## initially bare Mo(100), then modified (added N: 7.6 per nm²), recoil ejection of N from the surface, kick along the outward normal to the N atom, which has 4 N-Mo bonds to the surface and lies 0.03 Å below the highest atom, 0.79 nm² cell at 0 K, one trajectory after a recoil of 7.563 eV
r2SCAN molecular dynamics results
force pulling the N back (at 5.42 fs): 3.68 eV/Å
force pulling the N back (at 11.67 fs): 4.61 eV/Å
force pulling the N back (at 18.35 fs): 3.36 eV/Å
force pulling the N back (at 29.52 fs): 1.44 eV/Å
force pulling the N back (at 44.87 fs): 0.63 eV/Å
force pulling the N back (at 64.52 fs): 0.26 eV/Å